When a neutral Hf monovacancy (site 2 of 2) in C5 Cr2 Hf2 Nb1 (space group No. 160) (40 atoms per supercell, pure elements as reference) is calculated with r²SCAN, the E_f is 8.04 eV.
We ran LDA on a neutral Sn monovacancy (site 2 of 3) in ordered Sn0.375Ge0.625 (space group No. 25) (supercell size: 32 atoms, chemical potential limit: Sn-rich) (remark: doubtful: it includes the strain energy of another functional's geometry) and found that its E_f is 2.14 eV.